Computed values

Within PBEsol on HSE06 geometries, Mg substituting for Si adjacent to Mg substituting for Si in 4H-SiC (4H polytype, charge 0, spin 2, on the hexagonal site of Si and the quasi-cubic site of Si, about C1 symmetry, nucleus: Mg with 4 C at 2.05 to 2.15 Å, part of the defect, 2.09 Å from the atom with the most spin) (remark: a state with opposed spins is lower; the ground state is unsure; the isotropic part lacks core polarization) is found to have an isotropic part of the ²⁵Mg hyperfine tensor of 1.42 MHz and an anisotropic ²⁵Mg hyperfine coupling constant b (A∥ = a + 2b) of -0.46 MHz.
An O vacancy adjacent to Ti substituting for Mg in cubic MgO in No. 225 (charge 0, spin 1, about C4v symmetry, nucleus: Mg with 5 O at 2.09 to 2.11 Å, 4.08 Å from the atom with the most spin) was studied in PBEsol on HSE06 geometries (remark: the isotropic part lacks core polarization), where its isotropic part of the ²⁵Mg hyperfine tensor equals 3.85 MHz and its anisotropic ²⁵Mg hyperfine coupling constant b (A∥ = a + 2b) equals 0.11 MHz.
Within DD-PBE0 on HSE06 geometries, O substituting for N adjacent to Mg substituting for Al in wurtzite AlN in No. 186 (charge +1, spin 1/2, about Cs symmetry, nucleus: Mg with 3 N at 1.98 to 2.21 Å and 1 O at 2.02 Å, part of the defect, 2.21 Å from the atom with the most spin) (remark: the isotropic part lacks core polarization) is found to have an isotropic part of the ²⁵Mg hyperfine tensor of 10.4 MHz and an anisotropic ²⁵Mg hyperfine coupling constant b (A∥ = a + 2b) of -2.03 MHz.